Computed values

Q: What does HSE06 hybrid DFT give for Mg in an interstitial position in zinc-blende BP (remark: this charge state isn't settled)?
A: The distance from the Mg atom to its nearest neighbour, B (charge +1) is 2.08 Å and the distance from the Mg atom to its nearest neighbour, B (charge 0) is 2.07 Å.